DFT results

Compound & Space group & System & Method & Mean atomic volume [A^3/atom] \\
\hline
tetragonal SrLa₂Cu₂O₆ & I4/mmm, #139 & uniaxially strained by -1% along [100] & SevenNet-l3i5 (machine-learned potential) & 14 \\